Crystal  Symmetry  Case  Functional  Remark  Result
gas-phase dissociative ionization e⁻ + 2-C5F8 → CF3CF2CCCF2 + F⁺ + 2 e⁻  -  parent molecule: octafluoro-2-pentyne  PBE0-D3(BJ)//ωB97X-D3(BJ)  -  thermochemical threshold energy at 0 K 22.04 eV
monoclinic HfO2  P21/c  P on Hf's site, in its lowest form at each charge  DD-r2SCAN  not checked against measurements  lowest principal value of the elastic dipole (positive if it expands the crystal) (charge +1, Fermi level at the valence band top) -13.4 eV; middle principal value of the elastic dipole (positive if it expands the crystal) (charge +1, Fermi level at the valence band top) 6.9 eV; highest principal value of the elastic dipole (positive if it expands the crystal) (charge +1, Fermi level at the valence band top) 13.1 eV